Calculated properties

compound, space group, case, method, remark, mean atomic volume [Å³ per atom]
CuNCO, "Cmcm, No. 63", -, LDA, -, 12
Sn3Ge2Si3, "P3m1, No. 156", at a pressure of 1.5 GPa, LDA, -, 25
ZrPt2SSe5, "P3m1, No. 156", -, GFN1-xTB (tight binding), doubtful: it relaxed to a cell whose proportions differ from the given one's by over 8%, 20
Ta3Li2 intermetallic, "I4/mmm, No. 139", -, r²SCAN, -, 18
W4S5Se3, "P3m1, No. 156", -, rVV10, -, 20
gold tin antimonide (AuSn2Sb), "R-3m, No. 166", ε_biax = +3% in the (0001) plane, AM05, -, 25
platinum dinitride, "Pa-3, No. 205", -, GGA-PBEsol, -, 9
InGaAsP, "Cc, No. 9", -, SCAN+rVV10, -, 24